First-principles data

At the DFT-r2SCAN level, Sn on Ga's site next to a vacancy of O in beta-Ga2O3 in C2/m (on the Ga site with 6 O neighbours at a mean 2.00 Å and the O site with 4 Ga neighbours at a mean 2.01 Å, net spin 1 μB at charge +2 and 0 μB at charge +1, in a metastable form at charge +2 and +1) (remark: one charge is never the lowest (negative U); the pair isn't bound at some charges; such barriers missed their lab check, and real ones can be far lower) shows an electron capture barrier from Marcus theory (initial charge state +2) of 0.02 eV.
At the r2SCAN ΔSCF on HSE06+D3(BJ) geometries level, an S atom (bonded to 3 Mo at 2.36 to 2.37 Å; 0.7 Å from the defect's centre; 1.7 Å into the monolayer MoS2 from the interface) at an S vacancy (charge -1; spin moment 1 μB; 1.5 Å into the monolayer MoS2 from the interface) in a stack of a-SiO<sub>2</sub> on monolayer MoS<sub>2</sub> (remark: atoms' shifts narrowly missed their lab check; one small model of the interface; the mean of any spin-split line; includes a wider rearrangement of the stack; atoms move off their sites) shows a defect-induced shift in the S 2p binding energy of the same atom of -0.39 eV.
At the RPBE//rev-vdW-DF2 level, adsorbed BH<sub>2</sub> on Mo(321) with preadsorbed (CH<sub>3</sub>)<sub>3</sub>CN at 3.0 per nm² (simulation cell of 1.67 nm² in the surface plane) (remark: the same calculation in rev-vdW-DF2 missed its lab check on clean surfaces; the layer rearranges into a lower form than its reference; the search may have missed a lower arrangement of the layer; the clean surface's cell may differ in width) shows a ΔE<sub>ads</sub> relative to the clean surface (positive = weaker adsorption) of -0.05 eV.
According to optB88-vdW//rev-vdW-DF2, Si<sub>3</sub>H<sub>8</sub>* → SiH<sub>3</sub>SiH<sub>2</sub>* + SiH<sub>3</sub>* on Si-terminated Mo<sub>3</sub>Si(110) with 3.7 N(CH<sub>3</sub>)<sub>2</sub> nm⁻² preadsorbed (simulation cell of 1.35 nm² in the surface plane) (remark: the same calculation in rev-vdW-DF2 missed its lab check on clean surfaces' barriers; the layer rearranges into a higher form than its reference, and a lower one may exist; an adsorbate has partly split; the search may have missed a lower arrangement of the layer) has a forward barrier E<sub>a</sub>,fwd, referenced to the adsorbed reactant of 0.26 eV and an E<sub>TS</sub> − E(separately adsorbed products) of 0.90 eV.